Calculated properties

RhRu3 (space group P6_3/mmc), substitutional manganese impurity at the ruthenium site, substituted fraction x = 1/18
functional: PBEsol
substitution energy: -0.2 eV

ScTe (scandium monotelluride) (space group P6_3/mmc), substitutional copper impurity at the scandium site, substituted fraction x = 1/16
functional: optB88-vdW
density of states within about 0.4 eV of the Fermi energy: 0.656 states/eV per atom

Mo4Ta5 (space group P-3m1), substitutional vanadium impurity at the tantalum site (site 3 of 3), substituted fraction x = 1/20
functional: HSE06
density of states within about 0.4 eV of the Fermi energy: 0.687 states/eV per atom

GeSi5VW2 (space group I4mm)
functional: optPBE-vdW
density of states within about 0.4 eV of the Fermi energy: 0.265 states/eV per atom